Calculated properties

- Sc2RhGa (space group P4/mmm): DFT (r2SCAN) transport spin polarisation P_t (negative for minority spin) 0.00 %, lowest Drude plasma frequency in any crystal direction 4.57 eV, largest principal plasma frequency 4.79 eV, resistivity × mean free path (ρλ) 12.8 10⁻¹⁶ Ω m², ρλ along the best axis 12.7 10⁻¹⁶ Ω m², ρ_0λ along the worst transport axis 12.9 10⁻¹⁶ Ω m²
- θ-Al2O3 (space group C2/m): DFT (r2SCAN) r2SCAN Boltzmann-transport lattice thermal conductivity κ_l along the best-conducting direction at 300 K 50.67 W m⁻¹ K⁻¹
- n = 3 Ruddlesden–Popper Sr₄Ti₃O₁₀: hybrid DFT (HSE06) mean atomic volume 13 Å^3/atom
- rhombohedral ReOs₃Si₄ (space group R3, rhombohedral): the Boltzmann equation for a metal (on r²SCAN's electron-phonon coupling, with PBEsol's spin-orbit correction) r2SCAN electron mean free path at 300 K, including any spin-orbit correction 3.0 nm, ρ_ph(300 K) from r2SCAN with any SOC correction 92.79 μΩ·cm, r2SCAN square-wire resistivity ρ (w = 8 nm, T = 300 K, any SOC correction included) 114.4 μΩ·cm, Drude transport lifetime τ_tr at T = 300 K 10.3 fs, maximum-to-minimum directional resistivity ratio from r2SCAN with any spin-orbit coupling correction 1.05, lowest principal value of ρ_e-ph at 300 K from r2SCAN with any correction for spin-orbit interaction 90.12 μΩ·cm